At the r²SCAN+rVV10 level, Ge3Sc2Se3Te3 in R3m (+3.6% biaxial strain in the (0001) plane, other dimensions held) shows a mean distance to the nearest neighbour of 2.753 Å, a shortest distance from Te to its first shell of neighbours of 2.768 Å and a longest distance from Te to its first shell of neighbours of 2.788 Å.

According to r2SCAN, PbHg2SeTe2 in Cm has a hole mass (harmonic mean over directions) of 0.634 m_e.

At the r2SCAN level, ScIrFeB2 in I-4m2 shows a volume of 11.5 Å³ per atom.

At the HSE06+D3 level, 1T-platinum disulfide ((10-10) in-plane biaxial strain of +3%) shows a mean electron mass of 0.33 electron masses.